Simulation summary

| compound | symmetry | case | method | distance from the C atom to its nearest neighbour, N (charge +1) [Å] |
|---|---|---|---|---|
| monoclinic Al₇BN₈ | Cm, no. 8 | point defect Cᵢ, alloy with ordered site occupancies | DFT-r2SCAN | 1.27 |